DFT results

At the GW (G0W0 from PBE) level, BAlP2 in P3m1, trigonal shows a calculated energy band gap of 1.1 eV.